ordered Ge0.75Si0.25 (P-4m2, tetragonal) by PBEsol (remark: doubtful: it includes the strain energy of another functional's geometry) -> enthalpy of formation 0.02 eV/atom
CuAu-ordered In0.5Ga0.5Sb by revPBE+D3(BJ) (remark: doubtful: it includes the strain energy of another functional's geometry) -> enthalpy of formation -0.03 eV/atom
collapsed tetragonal Ca122 (I4/mmm, tetragonal) by LAK (remark: doubtful: it includes the strain energy of another functional's geometry) -> enthalpy of formation -0.08 eV/atom
Cd2ZnTe3 (I-4m2, tetragonal) by PET-MAD-S 1.6 (machine-learned potential) -> enthalpy of formation -0.58 eV/atom
Ga2AsSb (P3m1) by r2SCAN -> enthalpy of formation -0.29 eV/atom
RuCuAl2 (Amm2, orthorhombic) by PBEsol -> enthalpy of formation -0.50 eV/atom
ordered AlTe0.5Se0.5 (R3m, rhombohedral) by LDA -> enthalpy of formation -0.51 eV/atom
ordered RuGe0.25Sn0.75 (R3, rhombohedral) by r2SCAN (remark: doubtful: it includes the strain energy of another functional's geometry) -> enthalpy of formation -0.08 eV/atom
Lu4Ti3O12 (R-3, rhombohedral) by r2SCAN -> enthalpy of formation -3.63 eV/atom
Ti4S4SeTe3 (Pm, monoclinic) by PET-MAD-S 1.6 (machine-learned potential) (remark: doubtful: it includes the strain energy of another functional's geometry) -> enthalpy of formation -1.13 eV/atom
ordered Sn0.25Si0.75O2 (Fmm2, orthorhombic) by rSCAN (remark: doubtful: it includes the strain energy of another functional's geometry) -> enthalpy of formation -2.52 eV/atom
ordered Hf1.5Zr0.5N (Imma, orthorhombic) by r2SCAN (remark: doubtful: it includes the strain energy of another functional's geometry) -> enthalpy of formation -1.36 eV/atom
ordered Hf0.5Ti0.5C (Pmmn, orthorhombic) by PET-OMAD-S (machine-learned potential) -> enthalpy of formation -0.92 eV/atom
ScInAlN3 (P3m1, trigonal) by PBE -> enthalpy of formation -0.83 eV/atom
MnFe2Ni3 (C2/m, monoclinic) by PBE (remark: doubtful: it includes the strain energy of another functional's geometry) -> enthalpy of formation -0.01 eV/atom
TiPtNi2Si4 (Pm, monoclinic) by TPSS (remark: doubtful: it includes the strain energy of another functional's geometry) -> enthalpy of formation -0.44 eV/atom
Sn2Ge5Si5 (P3m1, trigonal) by PBEsol -> enthalpy of formation 0.10 eV/atom
Ho3Ni6Al2 (Im-3m, cubic) by PBE -> enthalpy of formation -0.58 eV/atom
TiWO5 (Amm2, orthorhombic) by vdW-DF (remark: doubtful: it includes the strain energy of another functional's geometry) -> enthalpy of formation -2.64 eV/atom
mercuric oxide (HgO) (P3_221, trigonal) by vdW-DF-C09 -> enthalpy of formation -0.79 eV/atom; vs observed: formation enthalpy = -90.5 kJ/mol (yellow, hexagonal)
fluorite-type PtSn2 (Fm-3m) by PBEsol -> enthalpy of formation -0.43 eV/atom
Cr2OTeBr2 (Pmm2, orthorhombic) by PBE (remark: doubtful: it includes the strain energy of another functional's geometry) -> enthalpy of formation -0.66 eV/atom
silicon diselenide (SiSe2) (P-3m1, trigonal) by PET-OMat-S (machine-learned potential) (remark: doubtful: it includes the strain energy of another functional's geometry) -> enthalpy of formation -0.29 eV/atom; vs observed: SiSe2 (phase not stated): formation enthalpy = -177.6 kJ/mol (single crystal, 298.15 K, fluorine combustion calorimetry)
CuBiPCl (P3m1, trigonal) by PBE+D3(BJ) -> enthalpy of formation -0.19 eV/atom